Calculated properties

PW6B95-D3(BJ)//ωB97X-D3(BJ) predicts that the precomplex for the vapor-phase addition of MoO2Br2 to cyclic OSiH2OSiH2OSiH2OSiH2 forming MoO2(OSiH2OSiH2OSiH2OSiH2Br)Br (singlet; second reactant: a molecular model of a siloxane ring of four Si; surface modeled: silica) (remark: not checked against measurements) has a relative enthalpy at 298 K (vs. separated reactants) of -35.7 kJ/mol.
ωB97M-V//ωB97X-D3(BJ) predicts that the initial complex of CuCl with AlH(CH3)2 on the gas-phase ligand-exchange pathway to CuH + Al(CH3)2Cl (singlet) (remark: not checked against measurements) has a relative enthalpy at 298 K (vs. separated reactants) of -147.0 kJ/mol.
r²SCAN-D4//ωB97X-D3(BJ) predicts that the post-reactive complex for IrF6 + Al(CH3)3 → Ir(CH3)F5 + Al(CH3)2F (ligand exchange, gas phase) (quartet) (remark: not checked against measurements; strong spin-orbit coupling is left out) has a relative enthalpy at 298 K (vs. separated reactants) of -440.9 kJ/mol.
ωB97M-V//ωB97X-D3(BJ) gives the reactant complex (RC) for MoCl5 + SiH3OSiOSiH3 → Mo(SiCl(OSiH3)2)Cl4 (gas phase) (doublet; second reactant: a molecular model of a twofold Si, which is a silylene; surface modeled: silica) (remark: not checked against measurements) a relative enthalpy at 298 K (vs. separated reactants) of -59.0 kJ/mol.
PW6B95-D3(BJ)//ωB97X-D3(BJ) predicts that the reactant complex of the gas-phase oxidative addition RhCp(CO) + SiH2Cl2 → RhH(SiHCl2)Cp(CO) (singlet) (remark: not checked against measurements) has a relative enthalpy at 298 K (vs. separated reactants) of -86.9 kJ/mol.
ωB97M-V//ωB97X-D3(BJ) gives the reactant complex of the gas-phase protolysis MoO2I2 + CH3OH → MoO2(CH3O)I + HI (singlet) (remark: not checked against measurements) a relative enthalpy at 298 K (vs. separated reactants) of -45.5 kJ/mol.
PW6B95-D3(BJ)//ωB97X-D3(BJ) predicts that the reactant complex of the gas-phase reaction Mo(MeCp)(CO)(NO) + SiH3OH → MoH(OSiH3)(MeCp)(CO)(NO) (singlet; second reactant: a molecular model of a lone silanol, in its smallest model; surface modeled: silica) (remark: not checked against measurements) has a relative enthalpy at 298 K (vs. separated reactants) of -154.0 kJ/mol.
PBE0-D3(BJ)//ωB97X-D3(BJ) predicts that the reactant complex of the gas-phase abstraction Cu(iPr-amd) + H → Cu(CH3CH(CH3)NC(CH3)NC(CH3)CH3) + H2 (doublet; iPr-amd: N,N'-diisopropylacetamidinate) (remark: not checked against measurements) has a relative enthalpy at 298 K (vs. separated reactants) of -191.5 kJ/mol.